{"compound": "amorphous phase of In-Ga-Zn-O with 4:1:1 cation stoichiometry", "system": "In atom (neighbours O at 2.10, 2.13, 2.14 and 2.15 Å; H at 1.85 Å; nearest metal In at 3.15 Å; 1.85 Å from the defect) at an O vacancy with one H 2.5 Å away (charge -1; as H on metal; the missing O was bonded to 4 In; the metals nearest to the vacant site are In at 1.9 Å, In at 2.0 Å, In at 2.0 Å, In at 2.4 Å and In at 3.7 Å)", "method": "HSE06 ΔSCF on r2SCAN geometries", "remark": "not checked against measurements; a learned potential made the glass; the structure isn't a minimum in HSE06; it may ionize in a larger cell; metals trap two of the electrons, and in HSE06 such forms are almost never as stable as charge +1; includes a lasting rearrangement of the glass; without the cell's charged background, about 0.2 eV higher per unit of positive charge", "In 3d XPS binding energy shift vs. the mean over In atoms in the defect-free film [eV]": -0.01}
{"compound": "amorphous phase of In-Ga-Zn-O with 10:1:1 cation stoichiometry", "system": "In atom (neighbours O at 2.09, 2.11, 2.19, 2.25, 2.26 and 2.37 Å; nearest metal Zn at 3.05 Å; 3.0 Å from the defect) at interstitial H (charge +1; as a hydroxyl; nearest metals Zn at 2.5 Å, In at 2.8 Å, In at 2.9 Å, In at 2.9 Å and In at 3.0 Å)", "method": "LAK ΔSCF on r2SCAN geometries", "remark": "not checked against measurements; a learned potential made the glass; without the cell's charged background, about 0.2 eV higher per unit of positive charge", "In 3d XPS binding energy shift vs. the mean over In atoms in the defect-free film [eV]": -0.04}
{"compound": "amorphous In-Ga-Zn oxide (In:Ga:Zn = 5:1:6)", "system": "In atom (neighbours O at 2.04, 2.04, 2.06 and 2.06 Å; nearest metal Ga at 3.16 Å; 2.24 Å from the defect) at an O vacancy (charge +2; the missing O was bonded to 2 In and 2 Zn; nearest metals Zn at 2.2 Å, In at 2.2 Å, Zn at 2.6 Å, In at 2.6 Å and Ga at 3.3 Å)", "method": "r2SCAN ΔSCF", "remark": "not checked against measurements; a learned potential made the glass; without the cell's charged background, about 0.2 eV higher per unit of positive charge", "In 3d XPS binding energy shift vs. the mean over In atoms in the defect-free film [eV]": 0.67}
{"compound": "amorphous phase of In-Ga-Zn-O with 3:1:2 cation stoichiometry", "system": "In atom (neighbours O at 2.06, 2.11, 2.17 and 2.19 Å; H at 1.81 Å; nearest metal Zn at 3.01 Å; 1.81 Å from the defect) at an O vacancy holding one H (charge -1; as H on metal; the missing O was bonded to 3 In; nearest metals In at 1.9 Å, In at 2.2 Å, In at 2.2 Å, Zn at 3.5 Å and Zn at 3.5 Å)", "method": "LAK ΔSCF on r2SCAN geometries", "remark": "not checked against measurements; a learned potential made the glass; it may ionize in a larger cell; metals trap two of the electrons, and in HSE06 such forms are almost never as stable as charge +1; includes a lasting rearrangement of the glass; without the cell's charged background, about 0.2 eV higher per unit of positive charge", "In 3d XPS binding energy shift vs. the mean over In atoms in the defect-free film [eV]": -0.23}
{"compound": "non-crystalline In-Ga oxide of metal composition In:Ga = 1:2", "system": "In atom (with a share of the trapped electrons; neighbours O at 2.17, 2.19, 2.20 and 2.25 Å; nearest metal In at 2.94 Å; 1.91 Å from the defect) at an O vacancy holding one H (charge -1; as H on metal; the missing O was bonded to 2 In and 1 Ga; nearest metals In at 1.9 Å, In at 1.9 Å, Ga at 1.9 Å, In at 3.3 Å and Ga at 3.5 Å)", "method": "LAK ΔSCF on r2SCAN geometries", "remark": "not checked against measurements; a learned potential made the glass; metals trap two of the electrons, and in HSE06 such forms are almost never as stable as charge +1; without the cell's charged background, about 0.2 eV higher per unit of positive charge", "In 3d XPS binding energy shift vs. the mean over In atoms in the defect-free film [eV]": -0.31}
{"compound": "non-crystalline In-Zn oxide of metal composition In:Zn = 5:1", "system": "In atom (with a share of the trapped electrons; neighbours O at 2.16, 2.26, 2.26 and 2.37 Å; H at 2.21 Å; nearest metal In at 2.77 Å; 1.86 Å from the defect) at an O vacancy holding one H (charge -1; as H on metal; the missing O was bonded to 4 In; nearest metals In at 1.9 Å, In at 2.0 Å, In at 2.3 Å, In at 2.9 Å and Zn at 3.7 Å)", "method": "HSE06 ΔSCF on r2SCAN geometries", "remark": "not checked against measurements; a learned potential made the glass; it may ionize in a larger cell; metals trap two of the electrons, and in HSE06 such forms are almost never as stable as charge +1; without the cell's charged background, about 0.2 eV higher per unit of positive charge", "In 3d XPS binding energy shift vs. the mean over In atoms in the defect-free film [eV]": -0.26}
{"compound": "amorphous phase of In-Ga-Zn-O with 3:2:1 cation stoichiometry", "system": "nearest metal to an H on metal at an O vacancy holding one H (charge -1; with two electrons trapped on metals)", "method": "HSE06 ΔSCF on r2SCAN geometries", "remark": "not checked against measurements; a learned potential made the glass; without the cell's charged background, about 0.2 eV higher per unit of positive charge; most sites may ionize in a larger cell; some sites include a lasting rearrangement of the glass; most sites are probably less stable than at charge +1", "In 3d binding energy minus its mean value in the defect-free film (minimum over 12 In sites) [eV]": -0.40, "In 3d binding energy minus its mean over In atoms in the defect-free film, highest of 12 sites where the atom in question is In [eV]": 0.55, "In 3d XPS binding energy shift from the indium average of the defect-free film, mean of the 9 sites coordinated to 4 O and 1 H [eV]": -0.10, "In 3d XPS binding energy shift from the indium average of the defect-free film, mean of the 3 sites coordinated to 5 O and 1 H [eV]": -0.31, "ΔE_B(Zn 2p) relative to the Zn average in the defect-free film (mean of 4 sites where the atom is Zn) [eV]": -0.03, "Zn 2p binding energy minus its mean value in the defect-free film (minimum over 4 Zn sites) [eV]": -0.42}
{"compound": "amorphous In2O3", "system": "In atom (with a share of the trapped electrons; neighbours O at 2.06, 2.15, 2.28 and 2.52 Å; nearest metal In at 2.83 Å; 3.98 Å from the defect) at interstitial H (charge -1; as a hydroxyl; nearest metals In at 2.6 Å, In at 2.7 Å, In at 2.9 Å, In at 3.2 Å and In at 3.2 Å)", "method": "LAK ΔSCF on r2SCAN geometries", "remark": "not checked against measurements; a learned potential made the glass; metals trap two of the electrons, and in HSE06 such forms are almost never as stable as charge +1; includes a lasting rearrangement of the glass; without the cell's charged background, about 0.2 eV higher per unit of positive charge", "In 3d XPS binding energy shift vs. the mean over In atoms in the defect-free film [eV]": -0.11}
{"compound": "amorphous phase of In-Ga-Zn-O with 3:1:1 cation stoichiometry", "system": "In atom (with a share of the trapped electrons; neighbours O at 2.05, 2.14, 2.26 and 2.26 Å; nearest metal In at 3.01 Å; 1.89 Å from the defect) at an O vacancy (charge 0; the missing O was bonded to 3 In; nearest metals In at 1.7 Å, In at 1.9 Å, In at 2.0 Å, In at 3.6 Å and Zn at 3.7 Å)", "method": "r2SCAN ΔSCF", "remark": "not checked against measurements; a learned potential made the glass", "In 3d XPS binding energy shift vs. the mean over In atoms in the defect-free film [eV]": -0.04}
{"compound": "non-crystalline In-Ga oxide of metal composition In:Ga = 2:1", "system": "In atom (with a share of the trapped electrons; neighbours O at 2.17, 2.21, 2.26, 2.32 and 2.36 Å; nearest metal In at 2.87 Å; 2.81 Å from the defect) at interstitial H (charge -1; as a hydroxyl; nearest metals Ga at 2.4 Å, In at 2.5 Å, In at 2.7 Å, In at 2.7 Å and In at 2.8 Å)", "method": "LAK ΔSCF on r2SCAN geometries", "remark": "not checked against measurements; a learned potential made the glass; metals trap two of the electrons, and in HSE06 such forms are almost never as stable as charge +1; without the cell's charged background, about 0.2 eV higher per unit of positive charge", "In 3d XPS binding energy shift vs. the mean over In atoms in the defect-free film [eV]": -0.35}
{"compound": "amorphous In-Ga oxide (In:Ga = 1:1)", "system": "In atom (neighbours O at 2.15, 2.15, 2.16, 2.26, 2.30 and 2.37 Å; nearest metal Ga at 3.04 Å; 3.56 Å from the defect) at interstitial H (charge +1; as a hydroxyl; nearest metals Ga at 2.4 Å, Ga at 2.4 Å, In at 2.8 Å, In at 2.9 Å and Ga at 3.0 Å)", "method": "HSE06 ΔSCF on r2SCAN geometries", "remark": "not checked against measurements; a learned potential made the glass; includes a lasting rearrangement of the glass; without the cell's charged background, about 0.2 eV higher per unit of positive charge", "In 3d XPS binding energy shift vs. the mean over In atoms in the defect-free film [eV]": 0.47}